Simulation summary

With revTPSS, we obtain for monoclinic Na₂SrTi₃Se₆ (C2/m, monoclinic) a formation enthalpy of -1.33 eV atom⁻¹.